Calculated properties

non-crystalline HfO2 with 6.7 surface OH groups per square nanometer, reaction O-H* + HfCpCl3 → O-HfCl3* + CpH (HfCpCl3 = trichloro(cyclopentadienyl)hafnium), supercell area of 1.19 nm² by r²SCAN+rVV10 (remark: one patch of a glass that a learned potential made) => Bader charge of the reacting O atom at the transition state -1.27 e, Bader charge of the reacting H atom at the transition state 0.40 e, Bader charge of the reacting Hf atom at the transition state 2.56 e
methyl-terminated amorphous SiO2 with residual OH (2.8 Si-CH3 and 1.4 OH per nm²), a model of SiOCH, reaction O-H* + HfI4 → O-HfI3* + HI, supercell area of 1.45 nm² by r²SCAN+rVV10 (remark: one patch of a glass that a learned potential made; the slab may have a lower form) => Bader charge of the reacting O atom at the transition state -1.45 e, Bader charge of the reacting H atom at the transition state 0.29 e, Bader charge of the reacting Hf atom at the transition state 2.19 e, Bader charge of the reacting I atom at the transition state -0.30 e
non-crystalline Al2O3 with 7.2 surface OH groups per square nanometer, reaction O-H* + MoCl5 → O-MoCl4* + HCl at a full inhibitor layer of CF3C2H4SH (bound by CF3C2H4SH + OH* → C3H4SF3* + H2O; 2.7 per nm²), less one molecule per cell,, supercell area of 1.11 nm² by r²SCAN+rVV10 (remark: an unconfirmed saddle; one patch of a glass that a learned potential made; the slab has a lower form) => Bader charge of the reacting O atom at the transition state -1.28 e, Bader charge of the reacting H atom at the transition state 0.51 e, Bader charge of the reacting Mo atom at the transition state 2.10 e, Bader charge of the reacting Cl atom at the transition state -0.55 e
TiN(111) terminated by a full O overlayer where the next N plane would sit, with one H per three O, reaction O-H* + hexyne → O-(hexyne·H)* (hexyne = 3-hexyne), supercell area of 0.93 nm² by r²SCAN+rVV10 (remark: its electronic state is in doubt) => Bader charge of the reacting O atom at the transition state -1.23 e, Bader charge of the reacting H atom at the transition state 0.27 e